Calculated properties

Al2PAs(11-20) (P3m1, #156), 9.8 Å thick; DFT-PBEsol; mean nearest-neighbor separation 2.369 Å; film thickness (nucleus to nucleus) 8.453 Å; shortest nearest-neighbor distance 2.307 Å
rhombohedral Bi(11-20), 9.1 Å thick; DFT-PBEsol; mean nearest-neighbor separation 3.033 Å; film thickness (nucleus to nucleus) 6.548 Å; shortest nearest-neighbor distance 3.027 Å
α-Cr(110), 22.1 Å thick; DFT-PBE (remark: doubtful); mean nearest-neighbor separation 2.440 Å; film thickness (nucleus to nucleus) 19.99 Å; shortest nearest-neighbor distance 2.394 Å
Ge2SSe (Pmc2_1, #26), ultrathin sheet, 1 monolayer; rev-vdW-DF2; mean nearest-neighbor separation 2.467 Å; out-of-plane distance between the outermost atoms 2.500 Å; unit-cell parameter a 3.837 Å
Zn5S3Se2(11-20) (R3m, #160), 3.8 Å thick; DFT (LDA); mean nearest-neighbor separation 2.251 Å; film thickness (nucleus to nucleus) 2.514 Å; shortest nearest-neighbor distance 2.212 Å
ZnS(11-20) (R3m, #160), 7.7 Å thick; DFT-PBE; mean nearest-neighbor separation 2.293 Å; film thickness (nucleus to nucleus) 6.086 Å; shortest nearest-neighbor distance 2.265 Å
FeB-type TiSi (Pnma), (010) surface, 3.6 Å film; DFT-PBEsol; mean nearest-neighbor separation 2.471 Å; film thickness (nucleus to nucleus) 2.096 Å; shortest nearest-neighbor distance 2.385 Å
Al5PAs3Sb(010) (Imm2, #44), 4.1 Å thick; DFT-PBE; mean nearest-neighbor separation 2.413 Å; film thickness (nucleus to nucleus) 3.748 Å; shortest nearest-neighbor distance 2.300 Å